| Crystal | Case | Method | Remark | log₁₀ of the reaction probability per gas-surface collision at 300 °C, without blocking by the layer |
|---|---|---|---|---|
| reaction RhCp(CO)2* → Rh(CO)2* + (Cp)* on Rh(111) precovered with 10.2 O per nm² | 1.57 nm² cell | harmonic transition-state theory on RPBE//rev-vdW-DF2 | the barrier may be far too high, as the path may not begin at the reactant's lowest pose; DFT didn't follow the whole path; may be too fast, as any rise to the separated fragments isn't counted | -36.4 |
| the reaction HCOOH* → CHOH* + O* on Mo(110) precovered with 2.3 (Cp) per nm² | 1.75 nm² cell | harmonic transition-state theory on optB88-vdW//rev-vdW-DF2 | the same calculation in rev-vdW-DF2 missed its lab check on clean surfaces' barriers; the barrier may be too high, as the path starts above the reactants' lowest state; any barrier to entering the layer is left out | 0.0 |
| reaction Ru(tmm)(CO)3* → Ru(CH2C(CH)CH2)(CO)3* + H* on Ru(0001) precovered with 10.1 H per nm² | 1.59 nm² cell, tmm: trimethylenemethane | harmonic transition-state theory on rev-vdW-DF2 | this method missed its lab check on clean surfaces' barriers; the search may have missed a lower arrangement of the layer; may be too fast, as any rise to the separated fragments isn't counted | 0.0 |
| reaction AlH3(N(CH3)3)* → AlH3* + N(CH3)3* on Al-terminated θ-CuAl2(001) precovered with 2.2 dmap per nm² | 1.83 nm² cell, dmap: 1-dimethylamino-2-propoxide | harmonic transition-state theory on RPBE//rev-vdW-DF2 | the surface itself rearranges; no saddle, and the path may rise further; may be too fast, as any rise to the separated fragments isn't counted | -10.9 |
| the reaction C2H2* → 2 CH* on Ir(111) precovered with 7.8 CH per nm² | 1.03 nm² cell | harmonic transition-state theory on rev-vdW-DF2 | this method missed its lab check on clean surfaces' barriers; the barrier may be too high, as the path starts above the reactants' lowest state; any barrier to entering the layer is left out | 0.0 |